We ran vdW-DF-cx on a substitutional O impurity at the Cl site (next to 1 Mg and 2 Mn) in a sheet of Cl6Mg2Mn (1 in 18) and found that its electron affinity χ is 5.85 eV.